Q: What does MACE-MPA-0 (machine-learned potential) give for CdNiYSi$_2$ (I$\bar{4}$m2, No. 119) (remark: without LO-TO splitting)?
A: The top optical phonon is 443 cm-1.